{"formula": "Pd3Ga", "sg": "P63/mmc", "case": "neutral Pd vacancy", "xc": "r2SCAN with the RPA's correction", "formation energy of a neutral Pd vacancy including the random phase approximation correction [eV]": 0.88}
{"formula": "Heusler ScPd₂In", "case": "neutral palladium-site vacancy", "xc": "r2SCAN with the RPA's correction", "formation energy of a neutral Pd vacancy including the random phase approximation correction [eV]": 1.64}
{"formula": "LaPd₅", "sg": "No. 191", "case": "neutral palladium-site vacancy", "xc": "r2SCAN with the RPA's correction", "formation energy of a neutral Pd vacancy including the random phase approximation correction [eV]": 1.08}
{"formula": "TiTaPd₆", "sg": "No. 194", "case": "neutral palladium-site vacancy", "xc": "r2SCAN with the RPA's correction", "formation energy of a neutral Pd vacancy including the random phase approximation correction [eV]": 2.45}
{"formula": "Heusler ScPd₂Sn", "sg": "No. 225", "case": "neutral palladium-site vacancy", "xc": "r2SCAN with the RPA's correction", "formation energy of a neutral Pd vacancy including the random phase approximation correction [eV]": 1.39}
{"formula": "CsCl-type MgPd", "sg": "No. 221", "case": "neutral palladium-site vacancy", "xc": "r2SCAN with the RPA's correction", "formation energy of a neutral Pd vacancy including the random phase approximation correction [eV]": 1.66}